Simulation summary

uncovered Pt(111) substrate, one impact of a neutral 6.8 eV Xe atom, angle to normal: 30°, impact parameters: 1.53 Å and 1.72 Å (two top-layer Pt atoms), slab temperature: 0 K, depth origin: topmost host atom, positive downward
functional: r²SCAN molecular dynamics
remark: one trajectory, not a mean
potential energy change ΔV at 380.6 fs along the trajectory: 1.11 eV

initially bare Si(100), with buckled dimers (p(2×2)), then modified (added HCl: 5.1 per nm²), recoil ejection of SiHCl from the surface, kick along the outward normal to the group SiHCl as a whole, which has 2 Si-Si bonds to the surface and whose Si lies 1.93 Å below the highest atom, 1.18 nm² cell at 0 K, one trajectory after a recoil of 6.046 eV
functional: r²SCAN molecular dynamics
potential energy change ΔV at 13.68 fs along the trajectory: 0.91 eV
potential energy change ΔV at 26.87 fs along the trajectory: 2.16 eV
potential energy change ΔV at 44.47 fs along the trajectory: 3.57 eV
potential energy change ΔV at 75.27 fs along the trajectory: 4.98 eV
potential energy change ΔV at 138.68 fs along the trajectory: 4.83 eV
potential energy change ΔV at 217.17 fs along the trajectory: 4.89 eV

uncovered W(100) substrate, one impact of a neutral 25 eV He atom, incident along the normal, on a line that passes 0.35 Å from W 1.5 Å below the top and 1.87 Å from W 3.1 Å below the top, slab at 0 K, depths below the host's highest atom, negative above it
functional: r²SCAN molecular dynamics
remark: one trajectory, not a mean
potential energy change ΔV at 11.1 fs along the trajectory: 21.66 eV
potential energy change ΔV at 13.3 fs along the trajectory: 6.50 eV
potential energy change ΔV at 18.5 fs along the trajectory: 4.00 eV
potential energy change ΔV at 22.6 fs along the trajectory: 0.79 eV
potential energy change ΔV at 26.5 fs along the trajectory: 0.49 eV
potential energy change ΔV at 30.5 fs along the trajectory: 0.59 eV